Experimentally, Au (Fm-3m) has a resistivity of 2.35 μΩ cm (bulk). We ran r²SCAN on Au and found that its bulk resistivity at room temperature is 3 μΩ cm.